Simulation summary

r2SCAN+rVV10 gives t-phase ZrO2 (space group P42/nmc) (in-plane cell vectors of the polar phase's (011) plane scaled by +1% biaxial strain, own orientation of lowest energy) a Bader charge of Zr (average) of 2.69 e and a Bader charge of O (average) of -1.35 e.